{"compound": "Rh3PtGa2", "space_group": "P2/m", "system": "+3% biaxial strain in the (001) plane, other dimensions held", "method": "MACE-MPA-0 (machine-learned potential)", "lowest optical phonon at the zone centre (negative if imaginary) [cm⁻¹]": 31.44}
{"compound": "AlAs2In5P4", "space_group": "P3m1, #156", "method": "PET-OMat-S (machine-learned potential)", "lowest optical phonon at the zone centre (negative if imaginary) [cm⁻¹]": 32.16}